Calculated properties

r2SCAN predicts that the (11-20) Cd3STe2 surface in #156 (11.1 Å slab) has an ionization energy of 5.64 eV.

HSE12 predicts that the (010) facet of vanadium titanium oxide (V2TiO5) in #63 (9.6 Å slab) has an ionization energy of 6.20 eV.

r2SCAN predicts that the (11-20) BaBePH surface in #156 (17.9 Å slab) has an ionization energy of 3.78 eV.

PBEsol gives the (010) surface of SnGe5 in P21/m (8.2 Å film, hydrogen-capped) an ionization energy of 4.41 eV.

LDA gives the (010) facet of mercury zinc sulfide (Hg2Zn3S5) in #44 (9.9 Å slab) an ionization energy of 5.79 eV.

MS-PBEl predicts that the (100) facet of rubidium silver gold hydride (Rb2AgAuH6) in #139 (5.8 Å slab) has an ionization energy of 4.86 eV.

HISS+SOC predicts that the (11-20) Ga5N2P2Sb surface in #160 (7.3 Å slab) (remark: doubtful: this k-mesh is coarse for a metal) has an ionization energy of 4.90 eV.

r2SCAN predicts that a two-dimensional crystal of zirconium titanium tin selenide (ZrTi2SnSe8) has an ionization energy of 5.86 eV.

HSEsol predicts that a (010) film of GaAl2N3 (about 14 Å thick ({110} on the underlying cubic axes), with In for the outermost Al) has an ionization energy of 5.94 eV.

r2SCAN gives the (100) In2AlAsSb2 surface in #119 (8.8 Å slab) an ionization energy of 4.92 eV.

r2SCAN gives the (100) monoclinic HfO2 surface (10.0 Å slab) an ionization energy of 7.54 eV.

PBEsol predicts that the (110) facet of barium scandium telluride (BaScTe3) in #12 (11.0 Å slab) has an ionization energy of 4.11 eV.

HSE06 gives the (110) Hg2SSe surface in #122 (10.6 Å slab) an ionization energy of 5.90 eV.

mBEEF predicts that the (010) Ge3Si surface in #25 (H-terminated 13.0 Å slab) has an ionization energy of 4.78 eV.

r2SCAN predicts that the (110) facet of indium gallium antimonide (InGaSb2) in #26 (7.7 Å slab) has an ionization energy of 4.78 eV.

r2SCAN gives the (11-20) surface of BaCuSb in P63/mmc (6.8 Å film) an ionization energy of 3.56 eV.